Calculated properties

| crystal | space group | theory | result |
|---|---|---|---|
| TiP2 | I4/mcm | r2SCAN | interband contribution to ε2 at 3 eV 15; interband contribution to ε2 at 5 eV 16 |
| ZrTaC₂ | P4/mmm | r2SCAN | interband contribution to ε2 at 0.5 eV 14; interband contribution to ε2 at 0.75 eV 11; interband contribution to ε2 at 1 eV 7.7; interband contribution to ε2 at 1.25 eV 5.5; interband contribution to ε2 at 1.5 eV 4.8; interband contribution to ε2 at 2 eV 4.9 |
| Hf₂SnC | R3m | r2SCAN | interband contribution to ε2 at 3 eV 16; interband contribution to ε2 at 5 eV 11 |
| La4Ni2Zn3 | P2/m | r2SCAN | interband contribution to ε2 at 0.5 eV 91; interband contribution to ε2 at 0.75 eV 59; interband contribution to ε2 at 1 eV 44; interband contribution to ε2 at 1.25 eV 30; interband contribution to ε2 at 1.5 eV 22; interband contribution to ε2 at 2 eV 19 |
| LaIr₂Ge | I4₁/amd | r2SCAN | interband contribution to ε2 at 0.5 eV 24; interband contribution to ε2 at 0.75 eV 29; interband contribution to ε2 at 1 eV 34; interband contribution to ε2 at 1.25 eV 31; interband contribution to ε2 at 1.5 eV 25; interband contribution to ε2 at 2 eV 22 |
| BaRhZn₄ | Pmma | r2SCAN | interband contribution to ε2 at 0.5 eV 84; interband contribution to ε2 at 0.75 eV 47; interband contribution to ε2 at 1 eV 36; interband contribution to ε2 at 1.25 eV 28; interband contribution to ε2 at 1.5 eV 21; interband contribution to ε2 at 2 eV 12 |
| Nb₄Mo₁₁B₂₀ | Immm | r2SCAN | interband contribution to ε2 at 3 eV 11; interband contribution to ε2 at 5 eV 13 |
| Ti₂TaNb | F4̄3m | r2SCAN | interband contribution to ε2 at 0.5 eV 89; interband contribution to ε2 at 0.75 eV 44; interband contribution to ε2 at 1 eV 38; interband contribution to ε2 at 1.25 eV 29; interband contribution to ε2 at 1.5 eV 17; interband contribution to ε2 at 2 eV 13 |
| Ca₃Pd₄Al₇ | C2/m | r2SCAN | interband contribution to ε2 at 0.5 eV 81; interband contribution to ε2 at 0.75 eV 58; interband contribution to ε2 at 1 eV 48; interband contribution to ε2 at 1.25 eV 35; interband contribution to ε2 at 1.5 eV 26; interband contribution to ε2 at 2 eV 17 |
| Ti₅Si₂Sb₂ | Cmce | r2SCAN | interband contribution to ε2 at 3 eV 14; interband contribution to ε2 at 5 eV 11 |
| PtCuZn₃ | C2/c | r2SCAN | interband contribution to ε2 at 0.5 eV 91; interband contribution to ε2 at 0.75 eV 60; interband contribution to ε2 at 1 eV 27; interband contribution to ε2 at 1.25 eV 18; interband contribution to ε2 at 1.5 eV 17; interband contribution to ε2 at 2 eV 11 |
| Pt₂Sb | C2/m | r2SCAN | interband contribution to ε2 at 3 eV 13; interband contribution to ε2 at 5 eV 9.0 |
| Pd9Sn2Te | P4/mmm | r2SCAN | interband contribution to ε2 at 3 eV 11; interband contribution to ε2 at 5 eV 6.1 |
| Rh₄Sb₃As | Pm | r2SCAN | interband contribution to ε2 at 3 eV 14; interband contribution to ε2 at 5 eV 14 |
| Ca3Pd | Cmcm | r2SCAN | interband contribution to ε2 at 3 eV 3.4; interband contribution to ε2 at 5 eV 2.9 |
| SnSe₃ | P2₁/m | r2SCAN+rVV10 | interband contribution to ε2 at 0.5 eV 24; interband contribution to ε2 at 0.75 eV 28; interband contribution to ε2 at 1 eV 34; interband contribution to ε2 at 1.25 eV 24; interband contribution to ε2 at 1.5 eV 19; interband contribution to ε2 at 2 eV 16 |